{"formula": "VCu2", "sg": "Cmcm", "xc": "PBEsol", "incompressibility [GPa]": 183}
{"formula": "PdIn2", "sg": "I4/mcm", "xc": "PBEsol", "incompressibility [GPa]": 93}
{"formula": "TiIrPt2", "sg": "P4/mmm", "xc": "PBEsol", "incompressibility [GPa]": 289}
{"formula": "CsBaP", "sg": "P4/nmm", "xc": "PBEsol", "incompressibility [GPa]": 16}
{"formula": "Ba2Al3InSe4Te4", "sg": "Pm", "xc": "PBEsol", "incompressibility [GPa]": 25}
{"formula": "TiIr6Rh", "sg": "Fm-3m", "xc": "PET-OMat-S (machine-learned potential)", "incompressibility [GPa]": 299}
{"formula": "I8Br3Cl", "sg": "P1", "xc": "PET-OMAD-S+D3(BJ) (machine-learned potential)", "incompressibility [GPa]": 13}
{"formula": "Ge3SnO8", "sg": "P2/m", "xc": "PET-OMAD-S (machine-learned potential)", "incompressibility [GPa]": 216}
{"formula": "Ba2CdCu", "sg": "R3m", "xc": "PBEsol", "incompressibility [GPa]": 15}
{"formula": "CdGeSe2", "sg": "P4/mmm", "xc": "PBEsol", "incompressibility [GPa]": 69}
{"formula": "La3C", "sg": "R-3m", "xc": "PBEsol", "incompressibility [GPa]": 29}
{"formula": "LaPt2Al2", "sg": "P4/mmm", "xc": "PBEsol", "incompressibility [GPa]": 129}
{"formula": "RbAlPH", "sg": "P63mc", "xc": "PET-OMAD-S (machine-learned potential)", "incompressibility [GPa]": 39}
{"formula": "LaPtCu4", "sg": "P-6m2", "xc": "PET-OMAD-S (machine-learned potential)", "incompressibility [GPa]": 117}
{"formula": "RbNaTe", "sg": "P4/nmm", "xc": "PBEsol", "incompressibility [GPa]": 17}
{"formula": "LaYSiSe", "sg": "R3m", "xc": "PET-MAD-S 1.6 (machine-learned potential)", "incompressibility [GPa]": 59}
{"formula": "W2PtPd3", "sg": "Pmm2", "xc": "PET-MAD-S 1.6 (machine-learned potential)", "incompressibility [GPa]": 241}
{"formula": "AgRhS2", "sg": "R-3m", "xc": "PET-OMat-S (machine-learned potential)", "incompressibility [GPa]": 85}
{"formula": "In2Al3P5", "sg": "R-3m", "xc": "MACE-MPA-0 (machine-learned potential)", "incompressibility [GPa]": 99}
{"formula": "AgLi2LaP2", "sg": "P-3m1", "xc": "PET-OMat-S+D3(BJ) (machine-learned potential)", "incompressibility [GPa]": 73}
{"formula": "NiPdAg4", "sg": "Pmmm", "xc": "HSE06", "incompressibility [GPa]": 113}
{"formula": "Fe8B3C", "sg": "P422", "xc": "SevenNet-l3i5 (machine-learned potential)", "incompressibility [GPa]": 248}
{"formula": "Ti2Cu2C", "sg": "R-3m", "xc": "PBEsol", "incompressibility [GPa]": 145}
{"formula": "SrCaBiBr", "sg": "R3m", "xc": "PBEsol", "incompressibility [GPa]": 24}
{"formula": "ScGaAlN3", "sg": "P3m1", "xc": "PET-OMat-S (machine-learned potential)", "incompressibility [GPa]": 213}
{"formula": "CsRb4I2Cl3", "sg": "Immm", "xc": "PET-OMAD-S (machine-learned potential)", "incompressibility [GPa]": 12}
{"formula": "LaHfIr2", "sg": "P4/mmm", "xc": "HISS", "incompressibility [GPa]": 160}
{"formula": "Ti5AlMo3Ni3", "sg": "Cmm2", "xc": "EAM (force field)", "incompressibility [GPa]": 129}
{"formula": "Al4InP3Se3", "sg": "Pmm2", "xc": "MACE-MPA-0 (machine-learned potential)", "incompressibility [GPa]": 52}
{"formula": "CsK3Au2Bi2", "sg": "Pm", "xc": "PBEsol", "incompressibility [GPa]": 16}
{"formula": "WRhCu2", "sg": "P4/mmm", "xc": "PBEsol", "incompressibility [GPa]": 236}
{"formula": "Zr3MoW2Si3", "sg": "Amm2", "xc": "PBEsol", "incompressibility [GPa]": 197}